Simulation summary

With DFT-LDA, we obtain for Li2ReCl6 [P-31m] (on the lattice of Li2ReBr6) a net magnetization of 0.33 μB/atom.
Calculations on Mn2Rh3Bi [P-3m1] with AM05 yield a net magnetization of 1.53 μB/atom.
Calculations on Li3NpS4 [Pmmm] with DFT-LDA yield a net magnetization of 0.25 μB/atom.
With SCAN, we obtain for LuCu6N8 [Fm-3m] (on the lattice of LuCu6O8) (remark: doubtful: the run may have ended in a false, metastable or unconverged electronic or spin state) a net magnetization of 0.00 μB/atom.
With HSE, we obtain for Fe6InSb [P4/mmm] a net magnetization of 2.15 μB/atom.
With WC, we obtain for Sr2FeMoO6 [I4/m] a net magnetization of 0.40 μB/atom. When Sr2FeMoO6 (I4/m) is measured, the saturation moment per atom is 0.3 μB (double perovskite, approximate, low temperature).
Calculations on Ni7Ge [P-6m2] with DFT-LDA yield a net magnetization of 0.24 μB/atom.
With HSE03, we obtain for MnFe8Ni3 [Pmmm] (at 5 GPa) a net magnetization of 2.53 μB/atom.